formula  space group  system  functional  result  experiment
orthorhombic Sc₂TiN₃  Immm  -  r2SCAN  mass density 4.68 g/cm3; energy relative to the most stable decomposition products 12 meV per atom; crystal binding energy relative to isolated atoms 6.61 eV per atom; N(E_F) 0.24 per eV per atom  -
cubic zirconium pyrovanadate  Pa-3  -  r2SCAN  mass density 2.86 g/cm3; energy relative to the most stable decomposition products -37 meV per atom; crystal binding energy relative to isolated atoms 6.38 eV per atom  density 3.0223 g/cm³ (cubic, ceramic, 300 K, XRD Rietveld refinement)
monoclinic CdZnAs₄  Pc  -  r2SCAN+rVV10  mass density 5.30 g/cm3; energy relative to the most stable decomposition products 27 meV per atom; crystal binding energy relative to isolated atoms 2.68 eV per atom  -
tetragonal W₁₂Si₂₃Bi₄As  I4/mmm  -  r2SCAN  mass density 10.02 g/cm3; energy relative to the most stable decomposition products 22 meV per atom; crystal binding energy relative to isolated atoms 5.62 eV per atom; N(E_F) 0.16 per eV per atom  -
tetragonal Zr₄N₃  I4/mmm  -  r2SCAN  mass density 6.99 g/cm3; crystal binding energy relative to isolated atoms 6.95 eV per atom; N(E_F) 0.717 per eV per atom  -
orthorhombic InSn₃As  Pmn2₁  -  r2SCAN+rVV10  mass density 5.63 g/cm3; energy relative to the most stable decomposition products 33 meV per atom; crystal binding energy relative to isolated atoms 3.30 eV per atom; N(E_F) 0.01 per eV per atom  -
monoclinic CrVF₄  C2/m  -  r2SCAN+U  mass density 3.89 g/cm3; energy relative to the most stable decomposition products 19 meV per atom  -
hexagonal Hf₄AsN₄Br₂  P6₃/mmc  -  r2SCAN+D4  mass density 8.96 g/cm3; energy relative to the most stable decomposition products 24 meV per atom; N(E_F) 0.13 per eV per atom  -
rhombohedral Ag₂HgZn₂  R-3m  -  r2SCAN+rVV10  mass density 10.81 g/cm3; energy relative to the most stable decomposition products 60 meV per atom; crystal binding energy relative to isolated atoms 2.07 eV per atom; N(E_F) 0.25 per eV per atom  -
rhombohedral Ba₄PbBi₂SbO₁₂  R-3  -  r2SCAN  mass density 7.72 g/cm3; crystal binding energy relative to isolated atoms 4.69 eV per atom; N(E_F) 0.145 per eV per atom  -
hexagonal CoZn₃  P-6m2  -  r2SCAN  mass density 8.12 g/cm3; energy relative to the most stable decomposition products 92 meV per atom; crystal binding energy relative to isolated atoms 2.26 eV per atom; N(E_F) 0.53 per eV per atom  -
orthorhombic calcium metaniobate  Pbcn  -  r2SCAN  mass density 4.72 g/cm3; energy relative to the most stable decomposition products -34 meV per atom; crystal binding energy relative to isolated atoms 6.66 eV per atom  density 4.79 g/cm³ (fersmite, natural mineral, about 6 wt% rare-earth oxides and 2 wt% TiO2)
Lu6C2O2N  C2/m  -  r2SCAN  mass density 11.20 g/cm3; energy relative to the most stable decomposition products 5 meV per atom; crystal binding energy relative to isolated atoms 6.54 eV per atom; N(E_F) 0.19 per eV per atom  -
monoclinic silver bismuth sulphide  C2/c  -  r2SCAN  mass density 6.69 g/cm3; energy relative to the most stable decomposition products 10 meV per atom; crystal binding energy relative to isolated atoms 3.07 eV per atom  AgBiS2 (matildite, P-3m1): density 6.9 g/cm³ (measured density)
Ni2In-type caesium platinide  -  -  optB86b-vdW  mass density 5.75 g/cm3; energy relative to the most stable decomposition products 222 meV per atom  -
orthorhombic RbKSi₆As₆  Pmc2₁  -  r2SCAN+rVV10  mass density 3.46 g/cm3; energy relative to the most stable decomposition products 0 meV per atom; crystal binding energy relative to isolated atoms 3.83 eV per atom  -
orthorhombic CsCuO  Cmcm  -  r2SCAN+U  mass density 4.53 g/cm3; energy relative to the most stable decomposition products -55 meV per atom  -
tetragonal Fe₃Co₂NiSi₂  P4₂/mcm  -  r2SCAN  mass density 7.52 g/cm3; energy relative to the most stable decomposition products 16 meV per atom; crystal binding energy relative to isolated atoms 5.04 eV per atom; N(E_F) 0.29 per eV per atom  -
tetragonal Cs₂MgSnTe₄  I-42m  -  r2SCAN+rVV10  mass density 4.93 g/cm3; energy relative to the most stable decomposition products -18 meV per atom; crystal binding energy relative to isolated atoms 3.06 eV per atom  -
YPt2CdBi2  I-42d  -  r2SCAN+rVV10  mass density 11.57 g/cm3; energy relative to the most stable decomposition products 50 meV per atom; crystal binding energy relative to isolated atoms 4.52 eV per atom; N(E_F) 0.37 per eV per atom  -
rhombohedral HfNbN₂  R-3m  -  r2SCAN  mass density 11.10 g/cm3; energy relative to the most stable decomposition products 100 meV per atom; crystal binding energy relative to isolated atoms 7.12 eV per atom; N(E_F) 0.32 per eV per atom  -
tetragonal TiW₆Re₃  P4/mmm  -  r2SCAN  mass density 18.30 g/cm3; energy relative to the most stable decomposition products 32 meV per atom; crystal binding energy relative to isolated atoms 7.64 eV per atom; N(E_F) 0.43 per eV per atom  -
orthorhombic GaClF₂  Imma  no spin  r2SCAN+rVV10  mass density 4.14 g/cm3; crystal binding energy relative to isolated atoms 3.81 eV per atom  -
monoclinic Cs₆MnHfO₆  P2₁  -  r2SCAN+U  mass density 5.34 g/cm3; energy relative to the most stable decomposition products 37 meV per atom  -